Calculated properties

When HgCdTe2 in #122 (temperature: 300) is calculated with derived from AMSET without the carriers' screening of phonons (r²SCAN's bands fitted to HSE06's, with spin-orbit coupling), and from the phonons' Boltzmann equation (r²SCAN), the peak p-type ZT at 600 K with the lattice thermal conductivity scaled from 300 K is 1.02.
We ran r2SCAN on the (01-1) Y2Sc2Te2Se3S2 surface in #2 and found that its surface formation energy is 0.30 J/m².
We ran r²SCAN+U on SrPb2Zn3W2O12 in #142 (temperature: 300) and found that its c-axis lattice thermal conductivity at 300 K from the Boltzmann transport equation with r2SCAN+U is 1.42 W m-1 K-1.
When the (11-20) Bi2Ti2O7 surface in #145 is calculated with r2SCAN, the surface formation energy is 0.82 J/m².
We ran r²SCAN+rVV10 on the (100) Y3NTe3 surface in #14 and found that its surface formation energy is 0.78 J/m².
We ran HSE06 with spin-orbit coupling on PtSnSe in #29 and found that its calculated energy gap is 0.71 eV.
When Zr2Ge in #139 is calculated with PBEsol, the net magnetization is 0.00 Bohr magnetons per atom.
We ran r2SCAN on Na3LuAt6 in #12 and found that its ΔH_f is -1.27 eV per atom.
When TlTbSe2 in #166 is calculated with HSE06 (remark: 4f levels left out), the calculated energy gap is 1.72 eV.
We ran Boltzmann equation in r²SCAN on SrSnTeO6 in #149 and found that its off-diagonal share of the lattice thermal conductivity at 300 K from r2SCAN Boltzmann transport is 1.59 %, its ratio of largest to smallest principal lattice thermal conductivity at 300 K from the phonon Boltzmann equation at the r²SCAN level is 2.28, its lattice thermal conductivity along the least conductive direction at 300 K (BTE, r2SCAN) is 4.36 W m-1 K-1, its average phonon broadening relative to mode frequency at 300 K from the BTE with the r2SCAN functional is 1.05 % and its average κ_L (r2SCAN, 300 K) is 8.1 W m-1 K-1.
We ran r2SCAN on ZnAl2TiN4 in #31 and found that its electronic dielectric constant is 5.60, its lowest zone-centre optical mode frequency is 142 cm⁻¹, its wavenumber of the highest vibrational mode at the Brillouin zone center with TO–LO splitting is 873 cm⁻¹ and its mean polar phonon frequency is 497 cm⁻¹.
We ran Boltzmann equation in r²SCAN on Ra2HgSn in Pmma and found that its off-diagonal share of the lattice thermal conductivity at 300 K from r2SCAN Boltzmann transport is 13.42 % and its average phonon broadening relative to mode frequency at 300 K from the BTE with the r2SCAN functional is 4.96 %.